Calculated properties

detailed balance with unit sticking on optB88-vdW//rev-vdW-DF2 predicts that CH$_{3}$CHCH$_{2}$ on the Si-terminated (021) facet of TiSi$_{2}$ in the C49 structure (axis convention a < c < b) (remark: the same calculation in rev-vdW-DF2 missed its lab check on binding energies) has a log10 k$_{des}$(200 °C) in s⁻¹ of 6.7, a log10 k$_{des}$(300 °C) in s⁻¹ of 8.6 and a log10 k$_{des}$(400 °C) in s⁻¹ of 9.9. detailed balance with unit sticking on rev-vdW-DF2 predicts that MoOBr2 adsorbed on Si-terminated hexagonal MoSi2(10-11) (remark: this method missed its lab check on binding energies) has a log10 k$_{des}$(200 °C) in s⁻¹ of -27.5, a log10 k$_{des}$(300 °C) in s⁻¹ of -19.4 and a log10 k$_{des}$(400 °C) in s⁻¹ of -13.8.